First-principles data

rhombohedral Zn3In2Se6 (space group R3, rhombohedral) (+2.25% [11-20] uniaxial strain) was studied in HSE06, where its average transverse strain equals -0.558 %.

trigonal Ta5Nb (space group P-3m1, trigonal) (-0.75% [0001] uniaxial strain) was studied in r2SCAN, where its average transverse strain equals 0.242 %.

Within PBEsol, tetragonal U2RuGa8 (space group P4/mmm, tetragonal) (+1.6% [001] uniaxial strain) (remark: not the ground state) is found to have an average transverse strain of -0.521 %.

hexagonal Ti2GaN (space group P63/mmc, hexagonal) (+0.8% [1-100] uniaxial strain) was studied in r2SCAN, where its average transverse strain equals -0.175 %.

Within r2SCAN, tetragonal AgSe (space group I4/m, tetragonal) (+1.2% [001] uniaxial strain) is found to have an average transverse strain of -0.404 %.

Within PBEsol, hexagonal RhCo3 (space group P-6m2, hexagonal) (-0.5% [0001] uniaxial strain) is found to have an average transverse strain of 0.115 %.

trigonal InAl3As2P2 (space group P3m1, trigonal) (-0.5% [11-20] uniaxial strain) was studied in HSE06, where its average transverse strain equals 0.124 %.

rhombohedral Ga2Al2BAs5 (space group R3m, rhombohedral) (-2.4% [0001] uniaxial strain) was studied in HSE06, where its average transverse strain equals 0.479 %.

Sr2Au10AlGa (space group P-4m2) (-1% uniaxial strain along [001]) was studied in r2SCAN, where its average transverse strain equals 0.335 %.

hexagonal vanadium disilicide (+2% [0001] uniaxial strain) was studied in r2SCAN, where its average transverse strain equals -0.327 %.

Within r2SCAN, tetragonal RhPd (space group I41/amd, tetragonal) (+3% [001] uniaxial strain) is found to have an average transverse strain of -1.000 %.

Within r2SCAN, tetragonal VZnGa2 (space group I-4m2, tetragonal) (+1.2% [001] uniaxial strain) is found to have an average transverse strain of -0.183 %.

tetragonal HgGeBi2 (space group I-42d, tetragonal) (+1.6% [110] uniaxial strain) was studied in r2SCAN, where its average transverse strain equals -0.555 %.

tetragonal Pd9CuSn2 (space group P4/mmm, tetragonal) (-1% [110] uniaxial strain) was studied in r2SCAN, where its average transverse strain equals 0.394 %.

Within r2SCAN, tetragonal In5GaTe8 (space group I-4, tetragonal) (-3% [001] uniaxial strain) is found to have an average transverse strain of 0.946 %.

scheelite-type PbWO4 (space group I41/a) (+1% uniaxial strain along [001]) was studied in HSE06, where its average transverse strain equals -0.281 %.

monoclinic Ni2CuSe6 (space group C2/m, monoclinic) (+2% [010] uniaxial strain) was studied in PBEsol (remark: doubtful: the k-mesh, or the interpolation on it, may be too coarse), where its average transverse strain equals -0.797 %.

Within HSE06, tetragonal Cd4SSe2Te (space group P-4m2, tetragonal) (+0.5% [001] uniaxial strain) is found to have an average transverse strain of -0.203 %.

Nb2GaC MAX phase (space group P63/mmc) (+1% uniaxial strain along [0001]) was studied in r2SCAN, where its average transverse strain equals -0.337 %.

tetragonal Ag12NiIn3 (space group P4/mmm, tetragonal) (-2.4% [001] uniaxial strain) was studied in r2SCAN, where its average transverse strain equals 1.162 %.

TiRh (space group P4/mmm) (-1.5% uniaxial strain along [001]) was studied in r2SCAN, where its average transverse strain equals 0.686 %.

Ba2IrNiZn6 (space group R-3m) (+1% uniaxial strain along [1-100]) was studied in r2SCAN, where its average transverse strain equals -0.324 %.

trigonal Mn6O (space group P-31m, trigonal) (-0.75% [11-20] uniaxial strain) was studied in r2SCAN, where its average transverse strain equals 0.242 %.

hexagonal Mg2Sc2O5 (space group P63/mmc, hexagonal) (-3% [1-100] uniaxial strain) was studied in HSE06, where its average transverse strain equals 1.079 %.